WC run on ScInAl2Zn2O8 (space group Pm) (remark: doubtful) finished: hole mass (harmonic mean over directions) = 1.790 m_e
PBE+D3(BJ) run on In4Se3S (space group C2/m) finished: hole mass (harmonic mean over directions) = 0.156 m_e